Calculated properties

Pm6CoCl10 (P-1) by r2SCAN+rVV10 => largest spin moment within a sphere without 4f moments 0.44 μB
NdCrOSe2 (C2/m, no. 12) by r²SCAN => largest spin moment within a sphere without 4f moments 2.93 μB
Rb2Tm2NpSe6 (C2/m) by r2SCAN+rVV10 => largest spin moment within a sphere without 4f moments 3.05 μB
Sr2SmCu2GaO7 (Ima2, no. 46) by r2SCAN+U => largest spin moment within a sphere without 4f moments 0.60 μB, mean spin splitting in the top 1 eV of filled states 0.006 eV, mean spin splitting in the bottom 1 eV of empty states 0.001 eV, best other order less best altermagnet 0.0 meV per magnetic atom
Ba2Tb2Cu2Ti2O11 (P4/mmm, no. 123) by r2SCAN+U => largest spin moment within a sphere without 4f moments 0.59 μB
Dy2Co3Si5 (C2/c, no. 15) by r²SCAN => largest spin moment within a sphere without 4f moments 0.63 μB
Tb5CoSb2 (Pnma) by r2SCAN+rVV10 => largest spin moment within a sphere without 4f moments 0.78 μB, best other order less best altermagnet -13 meV per magnetic atom
Nd3Co3Ga (Cmcm, no. 63) by r²SCAN => largest spin moment within a sphere without 4f moments 1.52 μB, best other order less best altermagnet -105 meV per magnetic atom
Ba2SmOsO6 (Fm-3m) by r²SCAN => largest spin moment within a sphere without 4f moments 1.34 μB
Nd2Mn3Sb4S12 (P-1, no. 2) by r²SCAN => largest spin moment within a sphere without 4f moments 4.25 μB
SmCrS3 (Pnma, no. 62) by r²SCAN => largest spin moment within a sphere without 4f moments 2.70 μB, best other order less best altermagnet -4.7 meV per magnetic atom
Ho6OsO12 (R-3, no. 148) by r²SCAN => largest spin moment within a sphere without 4f moments 0.90 μB